Calculated properties

CuAu-ordered GaAlAs2 (P-4m2), temperature: 300, grain: 20
functional: r²SCAN
κL along c at 300 K (r2SCAN-BTE): 38.72 W m-1 K-1
experiment: Al0.5Ga0.5As (alloy, F-43m): thermal conductivity 11 W/(m K) (alloy)

Zn2GeS4 (I-42m), temperature: 300
functional: r²SCAN
κL along c at 300 K (r2SCAN-BTE): 16.78 W m-1 K-1

magnesium metagermanate ilmenite, temperature: 300, grain: 20
functional: r2SCAN+rVV10
κL along c at 300 K (r2SCAN-BTE): 15.64 W m-1 K-1

La3YO6 (Ia-3), temperature: 300, grain: 20
functional: r²SCAN
κL along c at 300 K (r2SCAN-BTE): 6.47 W m-1 K-1

YWN2 (P-1), temperature: 300, grain: 20
functional: r2SCAN+rVV10
κL along c at 300 K (r2SCAN-BTE): 13.52 W m-1 K-1

AgZn2InS4 (I-4), temperature: 300
functional: r²SCAN
κL along c at 300 K (r2SCAN-BTE): 3.29 W m-1 K-1

SrCaP2 (P-62m), temperature: 300, grain: 20
functional: r²SCAN
κL along c at 300 K (r2SCAN-BTE): 3.72 W m-1 K-1

Na2PbO3 (sodium metaplumbate) (C2/c), temperature: 300
functional: r²SCAN
κL along c at 300 K (r2SCAN-BTE): 3.97 W m-1 K-1

La3BiO6 (Cmcm), temperature: 300
functional: r²SCAN
κL along c at 300 K (r2SCAN-BTE): 5.73 W m-1 K-1

ZnTe (zinc telluride) (F-43m), temperature: 300
functional: r2SCAN+rVV10
κL along c at 300 K (r2SCAN-BTE): 20.58 W m-1 K-1
experiment: thermal conductivity 0.18 W/(cm K) (cubic, 300 K)

GeSiO4 (C222_1), temperature: 300, grain: 20
functional: r²SCAN
κL along c at 300 K (r2SCAN-BTE): 7.12 W m-1 K-1

CsErCdTe3 (Cmcm), temperature: 300
functional: r²SCAN
κL along c at 300 K (r2SCAN-BTE): 0.83 W m-1 K-1

MgBe2Te3 (Cmc2_1), temperature: 300
functional: r²SCAN
κL along c at 300 K (r2SCAN-BTE): 18.33 W m-1 K-1

chalcopyrite copper indium ditelluride, temperature: 300
functional: r2SCAN+rVV10
κL along c at 300 K (r2SCAN-BTE): 8.01 W m-1 K-1
experiment: thermal conductivity 4.9 W/(m K) (chalcopyrite, 300 K)

MgTeO4 (P2_1/c), temperature: 300
functional: r²SCAN
κL along c at 300 K (r2SCAN-BTE): 24.73 W m-1 K-1
r2SCAN gain in phonon thermal conductivity at 300 K with all elements monoisotopic: 2.71 %

chalcopyrite copper gallium ditelluride, temperature: 300
functional: r²SCAN
κL along c at 300 K (r2SCAN-BTE): 11.81 W m-1 K-1
experiment: thermal conductivity 0.064 W/(cm K) (chalcopyrite)